DFT results

r2SCAN run on InAlGaPdIr2Ta3 (Pm, no. 6) finished: mean distance from Al to its 12 nearest neighbours = 2.841 Å, mean distance from In to its 12 nearest neighbours = 2.902 Å
rVV10 run on Y2GeCl2 (P-3m1, no. 164), two-dimensional crystal, 1 ML finished: ionization potential = 4.41 eV
r2SCAN run on PtAu (P4/nmm), neutral Au vacancy, 36-atom cell finished: mean outward shift of the defect site's first shell of neighbours = -0.059 Å, largest shift of a host atom = 0.108 Å
vdW-DF3-opt2 run on BiYK2S4 (P2/m, no. 10), neutral Y_Bi, supercell of 32 atoms finished: calculated widest gap near the Fermi level = 2.530 eV, calculated gap between filled and empty levels = 2.530 eV
r2SCAN run on Al4CuTi2(11-20) surface (R3m, no. 160), film thickness 4.2 Å (remark: doubtful: the cells may differ in a second way, such as a distortion that only some of them made, so their differences needn't come from the stated change) finished: mean distance to the nearest neighbour = 2.573 Å, distance between the film's outermost nuclei = 2.890 Å, shortest distance between two atoms = 2.406 Å
r2SCAN+D3(BJ) run on D022 Pd3Ta (I4/mmm, no. 139), substitutional vanadium impurity at the palladium site (site 1 of 2), on 1 of 27 sublattice sites finished: density of states within about 0.4 eV of the Fermi level = 0.426 states/eV per atom, spin polarisation near the Fermi level = 1.78 %, net spin moment of the cell = 1.677 μB, largest spin moment on one atom = 1.214 μB
vdW-DF-cx run on CoAsS (Pmn21, no. 31), neutral As_Co, supercell of 24 atoms finished: density of states within about 0.4 eV of the Fermi level = 0.318 states/eV per atom
LDA run on HgBi2 (P-3m1), (11-20) surface, 9.0 Å film finished: electron affinity = 3.96 eV
LDA run on Mg2SrBaSi2 (P4mm, no. 99), neutral Mg_Ba, supercell of 24 atoms finished: density of states within about 0.4 eV of the Fermi level = 0.199 states/eV per atom
r2SCAN+SOC run on Ti3Ge(100) surface (Cmcm, no. 63), film thickness 9.0 Å finished: work function = 3.22 eV
PBEsol run on Mg2BiO4 (I41/amd), neutral Bi vacancy, 28-atom cell, from the pure elements finished: defect formation energy = 7.27 eV
PET-MAD-S 1.6+D3(BJ) (machine-learned potential) run on V2Pd3S8 (P-3m1, no. 164) (remark: doubtful: it relaxed to a cell whose proportions differ from the given one's by over 8%) finished: shear modulus (Hill average) = 10.72 GPa, Young's modulus (Hill average) = 28.60 GPa, elastic constant C11 = 39.98 GPa, elastic constant C12 = 16.83 GPa, elastic constant C13 = 23.73 GPa, elastic constant C33 = 57.83 GPa
MS0 run on BiSF, O_S in a sheet, 8.33% O doping (remark: doubtful) finished: electron affinity = 5.03 eV
OFR2 run on TaCr2 (Fd-3m), Bi substituting for Cr, 1 in 16 finished: density of states within about 0.4 eV of the Fermi level = 0.931 states/eV per atom
r2SCAN run on Ca5As3 (P63/mcm), Si substituting for As, 8.33% Si finished: lattice constant a = 8.537 Å, lattice constant c = 6.770 Å, mean distance from the doped site to its 7 nearest neighbours = 3.056 Å, change in volume per atom = 0.437 %
HSE06 run on Sn2Pd6Si, slab cut parallel to the (10-10) plane, roughly 12 angstroms thick, using the ordered phase's crystallographic axes, outermost palladium atoms replaced by platinum finished: calculated band gap = 0.00 eV
r2SCAN run on TiNb2HfO8 (Cmm2, no. 35) finished: density of states within about 0.4 eV of the Fermi level = 0.351 states/eV per atom, spin polarisation near the Fermi level = 79.14 %, largest spin moment on one atom = 0.649 μB
PBEsol run on Zn3CaF8 (Cm, no. 8) finished: calculated widest gap near the Fermi level = 3.877 eV, calculated gap between filled and empty levels = 3.877 eV
rev-vdW-DF2 run on VNbO5 (P21/m, no. 11) (remark: doubtful) finished: mean electron mass = 1.15 electron masses
HSE06+D3(BJ) run on PtSn4S10 (P-3m1, no. 164), P_S (site 3 of 5), on 1 of 30 sublattice sites (remark: doubtful: it includes the strain energy of another functional's geometry) finished: substitution energy = 2.63 eV
LDA run on Ga3Mg (Pm-3m, no. 221) (remark: doubtful) finished: density of states within about 0.4 eV of the Fermi level = 0.417 states/eV per atom
r2SCAN run on Ta4Ti3SiC4 (P3m1, no. 156), Mo_Ta (site 1 of 4), on 1 of 16 sublattice sites finished: substitution energy = 0.36 eV
r2SCAN run on SnSrS2F(100) surface (P4/nmm, no. 129), film thickness 7.8 Å finished: surface energy = 0.44 J/m²
HSE06 run on SnZn2Ag2 (P4/mbm, no. 127), Li_Zn, on 1 of 12 sublattice sites finished: substitution energy = -0.64 eV
PBEsol+D3(BJ) run on KNaCu2Te2 (P-3m1) (remark: doubtful: it includes the strain energy of another functional's geometry) finished: energy of formation = -0.46 eV per atom
PBEsol run on Zn2IrTi(100) surface (P21/m, no. 11), film thickness 9.9 Å finished: calculated band gap = 0.00 eV
PBEsol run on Zn9Ag2Ca (C2/m, no. 12), neutral v_Zn (site 2 of 3), supercell of 36 atoms finished: density of states within about 0.4 eV of the Fermi level = 0.282 states/eV per atom
r2SCAN run on Ru3Co2Al5 (P2/m) finished: volume = 12.5 Å³ per atom
HSE06 run on Pt4Mo(100) surface (I4/m, no. 87), film thickness 15.5 Å finished: work function = 5.21 eV
optB88-vdW run on Zn3Mg5 (C2/m, no. 12), Ga_Zn (next to 8 Mg and 4 Zn), on 1 of 12 sublattice sites finished: density of states within about 0.4 eV of the Fermi level = 0.312 states/eV per atom
rMS-RPBEl run on MoMnFeAl (F-43m) finished: calculated band gap = 0.00 eV
TM run on Co2CuAs2O8 (P-1, no. 2) (remark: doubtful) finished: largest spin moment on one atom = 2.613 μB